DFT results

| compound | space group | theory | remark | result |
|---|---|---|---|---|
| CrCo8 | I4/mmm | PBEsol | doubtful | DOS within ~0.2 eV of EF 1.262 states/eV per atom; spin polarization around the Fermi energy -54.63 %; largest single-site spin moment (m_max) 1.662 μ_B |
| Pt2WS4Se2 | No. 156 | LDA (VWN) | - | DOS within ~0.2 eV of EF 0.132 states/eV per atom |